DFT results

We ran r2SCAN+rVV10 shifted to the HSE06 gap on (C$_6$H$_{18}$N$_2$)Cl$_2$ (P$\bar{1}$) and found that its 589 nm refractive index for polarization 39° off the c-axis is 1.62, its index of refraction at 589 nm along a principal axis tilted 29° from a is 1.62 and its index of refraction at 589 nm along a principal axis tilted 48° from b is 1.65.

We ran r2SCAN shifted to the HSE06 gap on K$_3$TlSe$_2$O$_8$ (P$\bar{3}$m1) and found that its real part of the refractive index at 589 nm with the electric field perpendicular to c is 1.73 and its RI at 589 nm (along c) is 1.77.

We ran r2SCAN+rVV10 shifted to the HSE06 gap on C$_2$H$_8$N$_4$O$_4$S$_2$ (P$\bar{1}$) and found that its n(589 nm) nearly ⊥ ab is 1.56, its index of refraction at 589 nm along a principal axis tilted 43° from a is 1.80 and its index of refraction at 589 nm along a principal axis tilted 45° from b is 1.89.

When C$_{14}$H$_{14}$N$_4$O$_4$ (P$\bar{1}$) is calculated with r2SCAN+rVV10 shifted to the HSE06 gap, the index of refraction at 589 nm along a principal axis tilted 49° from a is 1.53, the index of refraction at 589 nm along a principal axis tilted 45° from b is 1.86 and the index of refraction at 589 nm along a principal axis tilted 43° from a is 2.10.

We ran r2SCAN shifted to the HSE06 gap + SOC on TaK$_2$CsPo$_4$ (I$\bar{4}$2m) and found that its real part of the refractive index at 589 nm with the electric field perpendicular to c is 2.93 and its RI at 589 nm (along c) is 2.83.

We ran r2SCAN shifted to the HSE06 gap on NbLaO$_4$ (I4$_1$/a) and found that its real part of the refractive index at 589 nm with the electric field perpendicular to c is 2.12 and its RI at 589 nm (along c) is 2.06. In experiments on NbLaO4 (fergusonite, C2/c), the refractive index is 2.094 (single crystal, middle principal value) and the refractive index is 2.077 (single crystal, least principal value).

When LiMgCrO4 (Cmcm) is calculated with r2SCAN+U shifted to the HSE06 gap, the n$_a$(589 nm) is 1.91, the refractive index along the b axis at 589 nm is 2.06 and the RI at 589 nm (along c) is 2.08.

We ran r2SCAN+rVV10 shifted to the HSE06 gap on C5H5F3N2O3 (P21/c) and found that its 589 nm refractive index for polarization 38° off the c-axis is 1.50, its refractive index along the b axis at 589 nm is 1.69 and its index of refraction at 589 nm along a principal axis tilted 34° from a is 1.81.

When SrNb3O7N (Cm) is calculated with r2SCAN shifted to the HSE06 gap, the index of refraction at 589 nm along a principal axis tilted 19° from a is 2.25, the refractive index along the b axis at 589 nm is 2.29 and the 589 nm refractive index for polarization 20° off the c-axis is 2.34.

When GaBa$_2$Se$_4$ (P2$_1$/c) is calculated with r2SCAN+rVV10 shifted to the HSE06 gap, the n(589 nm) nearly ⊥ ab is 2.41, the index of refraction at 589 nm along a principal axis tilted 4° from a is 2.48 and the refractive index along the b axis at 589 nm is 2.58.

When TiUNa$_2$Se$_4$ (P2/m) is calculated with r2SCAN shifted to the HSE06 gap, the refractive index along the b axis at 589 nm is 2.46, the index of refraction at 589 nm along a principal axis tilted 15° from a is 2.04 and the 589 nm refractive index for polarization 33° off the c-axis is 2.47.

When PaMg$_2$Na$_3$Te$_6$ (C2/m) is calculated with r2SCAN+rVV10 shifted to the HSE06 gap, the refractive index n for 589 nm light polarised normal to (001) is 2.78, the refractive index along the b axis at 589 nm is 3.12 and the n$_a$(589 nm) is 3.12.

When TiKPSe$_5$ (C2/m) is calculated with r2SCAN+rVV10 shifted to the HSE06 gap, the 589 nm refractive index for polarization 14° off the c-axis is 2.84, the index of refraction at 589 nm along a principal axis tilted 23° from a is 3.16 and the refractive index along the b axis at 589 nm is 4.83.

We ran r2SCAN+rVV10 shifted to the HSE06 gap on C$_{14}$H$_{11}$NO (P$\bar{1}$) and found that its 589 nm refractive index for polarization 38° off the c-axis is 1.64, its index of refraction at 589 nm along a principal axis tilted 51° from b is 1.97 and its index of refraction at 589 nm along a principal axis tilted 48° from b is 2.03.

We ran r2SCAN shifted to the HSE06 gap on Cu$_3$POSe$_3$ (Cm) and found that its index of refraction at 589 nm along a principal axis tilted 22° from a is 3.09, its 589 nm refractive index for polarization 61° off the c-axis is 3.25 and its refractive index along the b axis at 589 nm is 3.33.

We ran r2SCAN+U shifted to the HSE06 gap on NiCsAsF$_6$ (C2) and found that its refractive index along the b axis at 589 nm is 1.52, its refractive index n for 589 nm light polarised normal to (001) is 1.55 and its n$_a$(589 nm) is 1.59.